- NbVRu$_{4}$Zn$_{2}$ in P4/mmm, +0.5% uniaxial strain along [110]: r2SCAN meta-GGA volume 14 Å^3/atom
- ordered AlP$_{0.25}$As$_{0.75}$ in Amm2: rSCAN volume 22 Å^3/atom
- TaW$_{7}$ in P4/mmm, +2% biaxial strain in the (100) plane: HSE06 hybrid DFT density of states N(E) averaged over approximately E$_{F}$ ± 0.2 eV 0.251 states/eV per atom
- ordered CdSe$_{0.125}$Te$_{0.875}$ in Pmm2: r2SCAN meta-GGA hole effective mass (harmonic mean over directions) 0.239 m₀
- ordered Hf$_{0.25}$Ti$_{0.75}$O$_{2}$ in Immm, +1.6% uniaxial strain along [100]: GFN1-xTB (tight binding) (remark: doubtful) electron effective mass 1.35 m₀
- Ca$_{2}$ScPd$_{4}$Ge$_{3}$ in P-4m2: HSE06 hybrid DFT softest optical mode frequency at q = 0 (negative if unstable) 49.80 1/cm
- TaWRuNi5 in Amm2: OFR2 density of states N(E) averaged over approximately E$_{F}$ ± 0.2 eV 0.659 states/eV per atom
- Ta$_{4}$Ni$_{3}$ in P6/mmm: r2SCAN+rVV10 E$_{f}$ -0.2 eV/atom
- ordered CdBeS$_{0.5}$Se$_{1.5}$ in P3m1: DFT (PBEsol) B$_{0}$ 63 GPa
- TiRu$_{2}$Ga in Fm-3m, on the lattice of TiCo2Ga: GAM B$_{0}$ 357 GPa
- AgCuHgGeSe$_{4}$ in Ama2: mBEEF (remark: doubtful: it includes the strain energy of another functional's geometry) E − E(I-4 ordering) 79.70 meV per atom
- LiCuSO$_{4}$ in I-4: vdW-DF elastic constant C$_{33}$ 61.41 GPa, elastic constant C$_{44}$ 19.19 GPa, Poisson's ratio (Hill) 0.364, polycrystalline longitudinal sound velocity 4.647 km s⁻¹, aggregate shear-wave velocity V$_{S}$ 2.150 km s⁻¹, Θ$_{D}$ (elastic) 304.0 K